DFT results

formula & symmetry & theory & ΔE_mix vs. Amm2 Ag3CuIn2 and Amm2 Ag3NiIn2 [meV/atom] \\
\hline
In4NiCuAg6 & Cm & HISS & 0.103 \\